| Crystal | System | Theory | Remark | Length of the shortest hafnium–oxygen bond [angstrom] | Distance from Hf to its farthest bonded O neighbor [angstrom] | Length of the Hf–N bond [angstrom] | Hf(surface)-O(adsorbate) bond distance [angstrom] |
|---|---|---|---|---|---|---|---|
| aminated monoclinic HfO2(001), with 3.8 bridging NH2 and 3.8 bridging OH per nm² | surface Hf atom (bonded to 5 O and N, and to O of the adsorbate; 1.2 Å below the adsorbate-free surface's top heavy atom) beside adsorbed atomic O, coverage 0.95 per nm² | r²SCAN+rVV10 | the surface is metastable, as it has a lower form; at best metastable, as a reacted form is lower; a bond of the surface opens | 2.02 | 2.30 | 2.24 | 2.07 |